Relaxed structures from a DFT study of F on P's site in Ga3AlP4 (P-43m)

They can include metastable forms and reference structures, such as a clean host or a free molecule. Learned potentials proposed many of the starting structures, and made any amorphous part.

A periodic cell (Al6FGa18P23, charge +1, atomic moments summing to 0.4 μB), relaxed in r2SCAN with forces of up to 0.37 eV/Å left:
48
Lattice="-5.4595 -5.4595 5.4595 -5.4595 5.4595 5.4595 -5.4595 0 -10.9189" pbc="T T T"
P -9.548 -1.401 -6.793
P -6.827 1.334 -6.819
Ga -8.007 -2.658 -5.544
Al -10.888 0.013 -5.459
Al -5.401 0.004 -5.475
Ga -8.178 2.757 -5.451
F -10.177 -4.208 -4.406
P -6.756 -1.358 -4.076
P -9.52 1.367 -4.105
P -12.265 4.101 -4.091
Ga -8.141 0.024 -2.753
Ga -2.71 -0.013 -2.751
Ga -10.869 2.756 -2.753
Ga -13.648 0.021 -2.724
Ga -11.09 -2.575 -2.584
P -9.476 -1.391 -1.397
P -4.053 -1.356 -1.361
P -12.211 1.341 -1.385
P -6.783 1.369 -1.373
P -9.501 4.133 -1.41
P -15.005 -1.302 -1.309
Ga -8.135 -2.754 0.011
Al -10.85 -0.006 -0.004
Al -5.427 0.006 0
Ga -8.141 2.748 -0.021
P -12.219 -1.374 1.34
P -9.499 1.375 1.349
P -9.521 -4.096 1.355
P -6.791 -1.358 1.358
P -4.08 1.376 1.387
P -6.786 4.101 1.361
Ga -10.872 -2.733 2.727
Ga -5.45 -2.743 2.721
Ga -13.502 -0.004 2.741
Ga -8.15 0.005 2.725
Ga -2.732 -0.024 2.723
Ga -10.852 2.729 2.734
Ga -5.434 2.763 2.755
P -6.835 -4.087 4.064
P -9.522 -1.358 4.09
P -12.211 1.388 4.099
P -6.789 1.371 4.095
Ga -8.192 -2.75 5.443
Al -5.513 -5.388 5.481
Al -10.876 -0.004 5.461
Ga -8.158 2.729 5.453
P -6.828 -1.354 6.793
P -9.529 1.374 6.824

A periodic cell (Al6FGa18P23, charge +2), relaxed in HSE06 with forces of up to 0.39 eV/Å left:
48
Lattice="-5.4595 -5.4595 5.4595 -5.4595 5.4595 5.4595 -5.4595 0 -10.9189" pbc="T T T"
P -6.798 -1.33 -9.566
P -6.845 1.319 -6.809
Ga -7.979 -2.515 -5.711
Ga -8.227 2.733 -5.47
Al -10.873 -5.384 -5.415
Al -5.435 0.019 -5.428
F -9.871 -4.332 -4.431
P -6.82 -1.372 -4.069
P -9.553 1.364 -4.099
P -4.078 1.352 -4.066
Ga -10.921 2.736 -2.774
Ga -8.189 0.03 -2.738
Ga -2.703 -0.016 -2.709
Ga -5.434 2.713 -2.711
Ga -11.173 -2.505 -2.518
P -6.81 -4.06 -1.357
P -9.517 -1.37 -1.365
P -4.087 -1.363 -1.362
P -12.264 1.323 -1.395
P -6.818 1.361 -1.368
P -15.027 -1.331 -1.338
P -9.59 4.073 -1.348
Ga -8.194 -2.746 0.041
Al -10.884 0.021 0.013
Al -5.459 -0.008 -0.004
Ga -8.157 2.718 0.019
P -12.255 -1.394 1.319
P -6.82 -1.365 1.359
P -9.523 1.358 1.368
P -4.117 1.371 1.364
P -6.81 4.102 1.367
Ga -5.485 -2.76 2.705
Ga -8.172 -0.013 2.74
Ga -2.749 0.001 2.682
Ga -10.868 2.719 2.721
Ga -5.461 2.744 2.743
Ga -13.399 -0.257 2.966
P -6.808 -4.099 4.113
P -9.553 -1.359 4.098
P -4.146 -1.354 4.067
P -6.82 1.371 4.092
Ga -8.217 -2.76 5.439
Ga -8.166 2.747 5.448
Al -10.898 -0.003 5.472
Al -5.46 0.03 5.458
P -6.855 -1.347 6.775
P -9.545 1.386 6.805
Ga -8.24 0.002 8.172

A periodic cell (Al6FGa18P23, charge +1, net moment 1 μB), relaxed in HSE06 with forces of up to 0.37 eV/Å left:
48
Lattice="-5.4595 -5.4595 5.4595 -5.4595 5.4595 5.4595 -5.4595 0 -10.9189" pbc="T T T"
Al -5.552 0.089 -10.821
P -9.574 -1.433 -6.784
P -6.86 1.322 -6.822
Ga -8.027 -2.694 -5.525
Al -10.915 -0.008 -5.46
Al -5.422 0.005 -5.486
Ga -8.213 2.741 -5.475
F -10.401 -4.18 -4.156
P -6.762 -1.365 -4.098
P -9.541 1.351 -4.117
Ga -8.166 -0.008 -2.77
Ga -10.893 2.731 -2.765
Ga -11.088 -2.695 -2.703
Ga -2.718 -0.022 -2.743
Ga -5.433 2.706 -2.745
P -9.514 -1.449 -1.455
P -4.077 -1.364 -1.365
P -12.228 1.331 -1.397
P -6.811 1.35 -1.391
P -9.532 4.125 -1.428
P -15.047 -1.271 -1.275
Al -10.857 -0.043 -0.059
Ga -8.166 -2.755 -0.008
Al -5.45 0.005 -0.002
Ga -8.159 2.736 -0.037
P -9.53 -4.111 1.347
P -12.227 -1.399 1.3
P -6.809 -1.372 1.345
P -9.522 1.346 1.313
P -1.39 -1.384 1.378
P -4.107 1.372 1.396
P -6.809 4.09 1.352
Ga -5.474 -2.757 2.72
Ga -8.171 -0.007 2.707
Ga -2.773 -0.048 2.74
Ga -10.854 2.718 2.705
Ga -13.46 -0.072 2.76
Ga -5.457 2.769 2.771
P -6.85 -4.093 4.09
P -9.558 -1.36 4.071
P -12.229 1.387 4.083
P -6.811 1.351 4.089
Ga -8.232 -2.744 5.438
Ga -8.184 2.71 5.445
Al -10.902 -0.013 5.456
P -6.872 -1.356 6.79
P -9.555 1.363 6.819
Ga -8.218 0.009 8.202

A periodic cell (Al6FGa18P23), relaxed in HSE06 with forces of up to 0.35 eV/Å left:
48
Lattice="-5.4595 -5.4595 5.4595 -5.4595 5.4595 5.4595 -5.4595 0 -10.9189" pbc="T T T"
Ga -8.258 -0.132 -8.078
P -6.896 1.317 -6.782
P -9.492 -1.581 -6.613
Al -10.88 -0.054 -5.454
Al -5.387 -0.027 -5.549
Ga -8.213 2.765 -5.435
Ga -8.058 -3.121 -5.106
F -10.69 -4.149 -4.15
P -6.727 -1.393 -4.155
P -9.543 1.353 -4.1
Ga -8.117 -0.034 -2.816
Ga -2.733 -0.009 -2.774
Ga -11.154 -2.687 -2.675
Ga -13.666 0.046 -2.667
Ga -10.853 2.769 -2.718
P -9.423 4.281 -1.59
P -9.478 -1.477 -1.496
P -4.047 -1.357 -1.356
P -12.192 1.357 -1.367
P -6.804 1.351 -1.404
P -15.07 -1.254 -1.249
Al -10.82 -0.074 -0.106
Ga -8.169 2.811 -0.126
Ga -8.118 -2.782 -0.045
Al -5.444 0.009 0.004
Al -0.199 0.065 0.094
P -9.534 -4.104 1.307
P -12.203 -1.365 1.299
P -9.511 1.383 1.264
P -6.806 4.093 1.341
P -6.797 -1.382 1.351
P -4.098 1.336 1.443
Ga -13.507 0.346 2.334
Ga -10.894 -2.74 2.691
Ga -8.163 0.019 2.676
Ga -10.832 2.752 2.711
Ga -5.438 -2.722 2.778
Ga -5.461 2.768 2.78
P -12.194 1.362 4.041
P -6.88 -4.083 4.06
P -9.541 -1.361 4.058
P -6.799 1.333 4.109
Al -10.897 -0.014 5.438
Ga -8.24 -2.753 5.46
Ga -8.193 2.684 5.467
P -6.905 -1.33 6.81
P -9.574 1.354 6.846
P -6.88 4.036 6.875

A periodic cell (Al6FGa18P23, charge -1, net moment 1 μB), relaxed in HSE06 with forces of up to 0.32 eV/Å left:
48
Lattice="-5.4595 -5.4595 5.4595 -5.4595 5.4595 5.4595 -5.4595 0 -10.9189" pbc="T T T"
P -6.839 -1.379 -9.53
Ga -8.103 0.073 -8.147
P -6.643 1.492 -6.956
P -9.496 -1.262 -6.799
Al -5.456 0.1 -5.473
Ga -8.107 2.687 -5.541
Al -10.804 5.331 -5.372
Ga -8.493 -2.718 -5.137
P -6.822 -1.268 -4.129
P -12.239 -1.247 -4.075
P -9.526 1.425 -4.101
Ga -10.57 -2.722 -3.101
Ga -5.468 -2.635 -2.78
Ga -13.603 0.091 -2.706
Ga -8.15 0.072 -2.719
Ga -2.648 0.069 -2.67
Ga -10.959 2.692 -2.683
P -6.867 -4.044 -1.443
P -14.953 -1.364 -1.409
P -9.558 -1.287 -1.404
P -4.085 -1.311 -1.366
P -6.779 1.434 -1.351
P -9.581 4.093 -1.318
P -12.392 1.495 -1.241
Al -10.922 0.086 -0.063
Ga -8.192 -2.635 -0.037
Al -5.421 0.063 0.015
Ga -8.163 2.768 0.03
P -12.195 -1.386 1.297
F -15.023 0.129 1.344
P -9.474 -4.047 1.367
P -6.783 -1.33 1.367
P -9.555 1.412 1.365
P -4.022 1.412 1.355
P -6.795 4.168 1.359
Ga -10.846 -2.698 2.731
Ga -8.159 0.057 2.714
Ga -5.419 2.772 2.686
Ga -5.4 -2.648 2.785
Ga -13.552 -0.212 2.776
P -9.501 -1.315 4.094
P -6.805 1.445 4.068
P -6.682 -4.071 4.211
Al -10.914 0.065 5.416
Al -5.446 0.082 5.439
Ga -8.103 -2.644 5.494
Ga -8.199 2.763 5.453
P -9.573 1.419 6.825

A periodic cell (Al6FGa18P23, charge -2), relaxed in HSE06 with forces of up to 0.14 eV/Å left:
48
Lattice="-5.4595 -5.4595 5.4595 -5.4595 5.4595 5.4595 -5.4595 0 -10.9189" pbc="T T T"
Ga -8.207 -0.082 -8.082
P -6.869 1.355 -6.772
P -9.445 -1.55 -6.646
Al -5.452 -0.016 -5.504
Al -10.859 -0.104 -5.405
Ga -8.157 2.767 -5.402
Ga -8.01 -3.07 -5.129
F -10.5 -4.272 -4.803
P -6.736 -1.333 -4.056
P -9.53 1.361 -4.09
P -12.304 4.054 -4.067
P -12.112 -1.539 -4.001
Ga -8.473 -4.617 -3.01
Ga -2.825 0.015 -2.84
Ga -5.409 -2.686 -2.677
Ga -13.536 -0.075 -2.749
Ga -8.146 0.014 -2.719
Ga -10.846 2.752 -2.706
Ga -10.566 -3.078 -2.558
P -9.491 4.251 -1.495
P -6.813 -4.035 -1.363
P -15.005 -1.365 -1.366
P -12.2 1.347 -1.402
P -6.796 1.406 -1.363
P -9.481 -1.309 -1.295
P -4.044 -1.341 -1.328
Ga -8.235 2.799 -0.086
Ga -8.109 -2.664 0.043
Al -10.911 -0.014 0.027
Al -5.437 0.034 0.009
P -9.604 -4.027 1.296
P -6.84 4.088 1.345
P -6.736 -1.338 1.428
P -12.393 -1.201 1.421
P -4.064 1.337 1.403
P -9.537 1.404 1.366
Ga -10.976 -2.635 2.679
Ga -8.164 0.028 2.74
Ga -5.451 2.719 2.732
Ga -5.382 -2.755 2.793
P -6.947 -4.103 3.949
P -9.533 -1.361 4.108
P -6.77 1.326 4.143
Al -5.699 5.354 5.261
Al -10.94 0.001 5.432
Ga -8.13 -2.739 5.494
Ga -8.174 2.686 5.489
P -9.531 1.3 6.833

A periodic cell (Al6FGa18P23, charge +2), relaxed in DD-RSH-CAM with forces of up to 0.60 eV/Å left:
48
Lattice="-5.4595 -5.4595 5.4595 -5.4595 5.4595 5.4595 -5.4595 0 -10.9189" pbc="T T T"
P -6.792 -1.323 -9.567
P -6.838 1.311 -6.812
Ga -7.988 -2.526 -5.699
Ga -8.225 2.73 -5.475
Al -10.866 -5.379 -5.408
Al -5.435 0.019 -5.425
F -9.873 -4.337 -4.433
P -6.818 -1.369 -4.069
P -4.081 1.349 -4.065
P -9.556 1.363 -4.101
Ga -10.926 2.732 -2.771
Ga -8.188 0.032 -2.738
Ga -2.7 -0.016 -2.705
Ga -5.438 2.718 -2.715
Ga -11.161 -2.516 -2.527
P -6.808 -4.058 -1.355
P -9.517 -1.368 -1.363
P -4.09 -1.359 -1.359
P -12.268 1.315 -1.389
P -6.816 1.361 -1.365
P -9.598 4.08 -1.351
P -15.029 -1.324 -1.332
Ga -8.195 -2.746 0.042
Al -10.882 0.021 0.012
Al -5.46 -0.006 -0.004
Ga -8.159 2.724 0.014
P -12.258 -1.386 1.311
P -6.817 -1.362 1.356
P -9.523 1.356 1.363
P -4.122 1.369 1.364
P -6.807 4.106 1.363
Ga -5.485 -2.762 2.704
Ga -8.172 -0.014 2.741
Ga -2.754 -0.004 2.685
Ga -10.866 2.719 2.72
Ga -5.46 2.748 2.745
Ga -13.408 -0.246 2.957
P -6.801 -4.102 4.12
P -9.558 -1.356 4.1
P -4.152 -1.359 4.076
P -6.816 1.368 4.096
Ga -8.219 -2.762 5.438
Ga -8.162 2.751 5.449
Al -10.9 0 5.47
Al -5.459 0.031 5.459
P -6.847 -1.352 6.769
P -9.545 1.384 6.8
Ga -8.237 -0.003 8.167

A periodic cell (Al6FGa18P23, charge +1, net moment 1 μB), relaxed in DD-RSH-CAM with forces of up to 0.53 eV/Å left:
48
Lattice="-5.4595 -5.4595 5.4595 -5.4595 5.4595 5.4595 -5.4595 0 -10.9189" pbc="T T T"
Al -5.551 0.091 -10.819
P -9.576 -1.438 -6.773
P -6.852 1.319 -6.824
Ga -8.037 -2.707 -5.506
Al -10.914 -0.009 -5.459
Al -5.42 0.006 -5.486
Ga -8.212 2.739 -5.478
F -10.407 -4.189 -4.165
P -6.758 -1.363 -4.101
P -9.544 1.349 -4.119
Ga -8.166 -0.008 -2.77
Ga -10.895 2.73 -2.762
Ga -11.073 -2.706 -2.713
Ga -2.717 -0.022 -2.742
Ga -5.437 2.709 -2.747
P -9.516 -1.448 -1.454
P -4.08 -1.361 -1.362
P -12.231 1.327 -1.389
P -6.81 1.348 -1.388
P -9.533 4.136 -1.434
P -15.049 -1.263 -1.268
Al -10.856 -0.044 -0.061
Ga -8.167 -2.754 -0.008
Al -5.449 0.007 -0.001
Ga -8.162 2.741 -0.041
P -9.533 -4.113 1.346
P -12.23 -1.391 1.295
P -6.806 -1.369 1.342
P -9.524 1.344 1.307
P -6.806 4.093 1.35
P -1.387 -1.38 1.377
P -4.11 1.369 1.397
Ga -5.473 -2.757 2.719
Ga -13.471 -0.053 2.745
Ga -2.775 -0.051 2.745
Ga -8.171 -0.007 2.707
Ga -10.853 2.717 2.704
Ga -5.454 2.773 2.775
P -6.846 -4.096 4.093
P -9.561 -1.356 4.073
P -6.806 1.348 4.092
P -12.228 1.385 4.086
Ga -8.233 -2.745 5.439
Ga -8.182 2.711 5.444
Al -10.902 -0.011 5.456
P -6.864 -1.358 6.788
P -9.555 1.36 6.816
Ga -8.216 0.006 8.201

A periodic cell (Al6FGa18P23), relaxed in DD-RSH-CAM with forces of up to 0.48 eV/Å left:
48
Lattice="-5.4595 -5.4595 5.4595 -5.4595 5.4595 5.4595 -5.4595 0 -10.9189" pbc="T T T"
Ga -8.26 -0.135 -8.074
P -6.89 1.316 -6.784
P -9.491 -1.583 -6.604
Al -5.384 -0.026 -5.553
Al -10.877 -0.055 -5.453
Ga -8.212 2.765 -5.436
Ga -8.073 -3.119 -5.101
F -10.694 -4.158 -4.158
P -6.725 -1.391 -4.167
P -9.546 1.35 -4.102
Ga -8.115 -0.036 -2.819
Ga -2.734 -0.01 -2.775
Ga -11.141 -2.697 -2.685
Ga -13.663 0.046 -2.666
Ga -10.853 2.77 -2.714
P -9.421 4.288 -1.592
P -9.478 -1.476 -1.496
P -4.05 -1.354 -1.352
P -6.804 1.347 -1.4
P -12.194 1.36 -1.359
P -15.072 -1.245 -1.24
Al -10.821 -0.075 -0.109
Ga -8.172 2.814 -0.129
Ga -8.116 -2.784 -0.047
Al -5.443 0.01 0.006
Al -0.2 0.068 0.097
P -9.539 -4.105 1.305
P -12.205 -1.357 1.301
P -6.795 -1.379 1.348
P -9.515 1.381 1.257
P -6.804 4.093 1.339
P -4.099 1.333 1.445
Ga -13.52 0.352 2.334
Ga -10.897 -2.739 2.693
Ga -8.164 0.021 2.674
Ga -10.835 2.751 2.709
Ga -5.436 -2.72 2.779
Ga -5.458 2.771 2.785
P -12.193 1.353 4.042
P -6.878 -4.085 4.062
P -9.542 -1.358 4.06
P -6.793 1.329 4.111
Al -10.896 -0.015 5.439
Ga -8.24 -2.755 5.461
Ga -8.191 2.683 5.467
P -6.898 -1.331 6.809
P -9.576 1.35 6.844
P -6.878 4.038 6.874

A periodic cell (Al6FGa18P23, charge -1, net moment 1 μB), relaxed in DD-RSH-CAM with forces of up to 0.35 eV/Å left:
48
Lattice="-5.4595 -5.4595 5.4595 -5.4595 5.4595 5.4595 -5.4595 0 -10.9189" pbc="T T T"
P -6.84 -1.374 -9.53
Ga -8.11 0.066 -8.139
P -6.633 1.484 -6.96
P -9.506 -1.273 -6.785
Al -10.9 0.092 -5.477
Al -5.454 0.097 -5.471
Ga -8.101 2.687 -5.547
Al -10.803 5.333 -5.366
Ga -8.491 -2.731 -5.127
P -12.221 -1.252 -4.081
P -6.823 -1.267 -4.133
P -9.524 1.436 -4.1
Ga -10.564 -2.734 -3.094
Ga -5.461 -2.634 -2.788
Ga -13.594 0.084 -2.71
Ga -8.148 0.079 -2.719
Ga -2.633 0.073 -2.666
Ga -10.969 2.691 -2.68
P -6.863 -4.039 -1.451
P -14.953 -1.357 -1.403
P -9.553 -1.288 -1.404
P -4.081 -1.306 -1.373
P -6.776 1.436 -1.34
P -9.588 4.101 -1.329
P -12.399 1.49 -1.229
Al -10.925 0.078 -0.067
Ga -8.193 -2.642 -0.033
Al -5.418 0.058 0.012
Ga -8.17 2.776 0.027
P -12.203 -1.377 1.299
F -15.036 0.129 1.33
P -9.477 -4.056 1.373
P -6.786 -1.323 1.361
P -9.558 1.401 1.353
P -4.03 1.403 1.357
P -6.789 4.168 1.355
Ga -10.849 -2.695 2.732
Ga -8.166 0.054 2.715
Ga -5.417 2.775 2.691
Ga -5.399 -2.65 2.776
Ga -13.571 -0.187 2.759
P -9.511 -1.31 4.106
P -6.805 1.44 4.067
P -6.669 -4.064 4.224
Al -10.921 0.073 5.417
Ga -8.107 -2.647 5.501
Ga -8.198 2.765 5.45
P -9.566 1.41 6.82

A periodic cell (Al6FGa18P23, charge -2), relaxed in DD-RSH-CAM with forces of up to 0.53 eV/Å left:
48
Lattice="-5.4595 -5.4595 5.4595 -5.4595 5.4595 5.4595 -5.4595 0 -10.9189" pbc="T T T"
Ga -8.211 -0.086 -8.074
P -6.873 1.362 -6.778
P -9.445 -1.557 -6.633
Al -5.457 -0.015 -5.515
Al -10.86 -0.11 -5.402
Ga -8.158 2.774 -5.4
Ga -8.026 -3.082 -5.123
F -10.512 -4.248 -4.786
P -6.742 -1.331 -4.07
P -9.532 1.358 -4.098
P -12.3 4.062 -4.068
P -12.101 -1.545 -3.992
Ga -2.829 0.016 -2.848
Ga -5.415 -2.687 -2.683
Ga -13.526 -0.074 -2.749
Ga -8.147 0.013 -2.72
Ga -10.838 2.756 -2.708
Ga -10.556 -3.101 -2.587
P -9.481 4.265 -1.503
P -6.809 -4.045 -1.361
P -15.004 -1.343 -1.355
P -12.198 1.355 -1.402
P -6.789 1.402 -1.36
P -9.496 -1.315 -1.307
P -4.045 -1.338 -1.328
Al -0.236 -0.086 -0.184
Ga -8.235 2.798 -0.091
Ga -8.111 -2.663 0.034
Al -10.914 -0.014 0.02
Al -5.431 0.036 0.013
P -9.615 -4.027 1.285
P -6.836 4.085 1.344
P -6.736 -1.333 1.425
P -12.397 -1.189 1.428
P -4.062 1.339 1.41
P -9.541 1.402 1.356
Ga -13.918 0.791 2.455
Ga -10.976 -2.633 2.68
Ga -8.17 0.029 2.74
Ga -5.449 2.726 2.744
Ga -5.38 -2.752 2.793
P -6.947 -4.103 3.951
P -9.535 -1.363 4.115
P -6.765 1.318 4.147
Al -10.939 -0.001 5.435
Ga -8.126 -2.735 5.5
Ga -8.174 2.686 5.489
P -9.532 1.294 6.835

A periodic cell (Al6FGa18P23, charge +2), relaxed in HSE06 with forces of up to 0.26 eV/Å left:
48
Lattice="-5.4595 -5.4595 5.4595 -5.4595 5.4595 5.4595 -5.4595 0 -10.9189" pbc="T T T"
P -6.855 1.324 -6.805
Ga -7.951 -2.482 -5.73
Ga -8.233 2.736 -5.466
Al -10.888 -5.407 -5.4
Al -5.431 0.034 -5.424
F -9.903 -4.415 -4.357
P -6.815 -1.362 -4.066
P -9.561 1.366 -4.096
P -4.076 1.363 -4.06
Ga -10.927 2.736 -2.77
Ga -8.194 0.031 -2.732
Ga -2.708 -0.011 -2.701
Ga -5.439 2.713 -2.705
Ga -11.181 -2.506 -2.514
P -6.822 -4.065 -1.36
P -9.526 -1.371 -1.363
P -4.093 -1.365 -1.361
P -12.266 1.324 -1.389
P -6.82 1.358 -1.36
P -15.033 -1.334 -1.338
P -9.596 4.075 -1.342
Ga -8.195 -2.741 0.041
Al -10.885 0.022 0.021
Al -5.46 -0.009 0.005
Ga -8.16 2.72 0.021
P -12.258 -1.394 1.322
P -6.823 -1.366 1.367
P -1.36 -1.348 1.356
P -9.528 1.361 1.376
P -4.12 1.377 1.368
P -6.82 4.106 1.373
Ga -5.485 -2.762 2.707
Ga -8.179 -0.019 2.743
Ga -2.756 0.003 2.682
Ga -10.876 2.717 2.728
Ga -5.473 2.742 2.745
Ga -13.421 -0.249 2.953
P -6.804 -4.099 4.119
P -9.556 -1.362 4.101
P -4.151 -1.351 4.074
P -6.833 1.367 4.094
Ga -8.219 -2.761 5.438
Al -10.909 -0.009 5.47
Al -5.474 0.03 5.462
Ga -8.184 2.735 5.451
P -6.866 -1.348 6.784
P -9.559 1.378 6.805
Ga -8.25 0.007 8.176

A periodic cell (Al6FGa18P23, charge +2), relaxed in DD-RSH-CAM with forces of up to 0.37 eV/Å left:
48
Lattice="-5.4595 -5.4595 5.4595 -5.4595 5.4595 5.4595 -5.4595 0 -10.9189" pbc="T T T"
P -6.813 -1.34 -9.564
P -6.848 1.316 -6.805
Ga -7.96 -2.495 -5.717
Ga -8.231 2.734 -5.471
Al -10.877 -5.397 -5.387
Al -5.432 0.032 -5.423
F -9.905 -4.418 -4.357
P -6.812 -1.359 -4.067
P -9.565 1.363 -4.101
P -4.08 1.358 -4.061
Ga -10.93 2.734 -2.768
Ga -8.193 0.032 -2.732
Ga -2.705 -0.01 -2.697
Ga -5.444 2.717 -2.708
Ga -11.167 -2.521 -2.525
P -6.82 -4.066 -1.359
P -9.526 -1.37 -1.361
P -4.096 -1.361 -1.357
P -12.267 1.316 -1.384
P -6.817 1.357 -1.357
P -15.036 -1.325 -1.331
P -9.603 4.083 -1.345
Ga -8.195 -2.743 0.042
Al -10.883 0.02 0.017
Al -5.458 -0.006 0.005
Ga -8.162 2.726 0.016
P -12.259 -1.386 1.313
P -6.818 -1.362 1.361
P -9.529 1.357 1.369
P -4.123 1.377 1.369
P -6.818 4.111 1.368
Ga -5.486 -2.764 2.706
Ga -8.178 -0.019 2.742
Ga -2.76 -0.002 2.686
Ga -10.874 2.716 2.727
Ga -5.473 2.748 2.749
Ga -13.433 -0.236 2.939
P -6.795 -4.104 4.128
P -9.564 -1.357 4.103
P -4.158 -1.355 4.082
P -6.829 1.364 4.096
Ga -8.221 -2.761 5.436
Al -10.912 -0.005 5.469
Al -5.474 0.029 5.462
Ga -8.179 2.74 5.451
P -6.858 -1.351 6.777
P -9.559 1.377 6.799
Ga -8.247 0.002 8.171

A periodic cell (Al6FGa18P23, charge -1, atomic moments summing to 0.6 μB), relaxed in r2SCAN with forces of up to 0.22 eV/Å left:
48
Lattice="-5.4595 -5.4595 5.4595 -5.4595 5.4595 5.4595 -5.4595 0 -10.9189" pbc="T T T"
Al -5.582 0.075 -10.792
Ga -8.218 -0.076 -8.091
P -9.476 -1.476 -6.674
P -6.846 1.324 -6.746
Al -5.375 -0.047 -5.469
Al -10.851 -0.022 -5.439
Ga -8.152 2.762 -5.381
Ga -8.185 -3.072 -5.118
F -10.797 -4.129 -4.1
P -6.733 -1.398 -4.109
P -9.509 1.358 -4.066
P -12.286 4.048 -4.015
Ga -8.092 -0.029 -2.768
Ga -2.691 -0.01 -2.734
Ga -10.842 2.733 -2.66
Ga -11.105 -2.675 -2.631
Ga -13.612 0.058 -2.639
P -9.462 -1.454 -1.434
P -6.772 1.363 -1.361
P -9.433 4.181 -1.448
P -4.033 -1.358 -1.331
P -12.185 1.361 -1.31
P -15.002 -1.26 -1.218
Ga -8.094 -2.783 -0.012
Al -10.826 -0.066 -0.034
Al -5.411 0.022 0.034
Ga -8.165 2.763 -0.038
P -9.495 1.362 1.346
P -9.495 -4.109 1.356
P -12.194 -1.356 1.382
P -6.783 -1.363 1.376
P -4.056 1.378 1.445
P -6.773 4.09 1.373
Ga -13.659 0.287 2.425
Ga -10.862 -2.735 2.72
Ga -8.143 0.014 2.733
Ga -5.406 -2.69 2.786
Ga -10.85 2.737 2.755
Ga -5.42 2.785 2.814
P -6.822 -4.076 4.087
P -9.513 -1.357 4.103
P -12.205 1.34 4.076
P -6.778 1.359 4.137
Ga -8.186 -2.735 5.475
Al -10.876 0.008 5.469
Ga -8.161 2.709 5.505
P -6.854 -1.322 6.839
P -9.537 1.364 6.878
